Compound, Symmetry, System, Functional, Result
CHg2Na2Te, #187, lattice parameters set to Na2Hg2CSe values, DFT (LDA), average nearest-neighbor distance 2.627 Å; average Te-site bond length (3 nearest neighbors) 2.489 Å
silicon monophosphide, -, nanosheet, DFT-PBEsol, average nearest-neighbor distance 2.268 Å; distance between the outermost atomic planes 4.751 Å; unit-cell edge length a 3.509 Å; unit-cell edge length b 20.34 Å; average Si-site bond length (4 nearest neighbors) 2.292 Å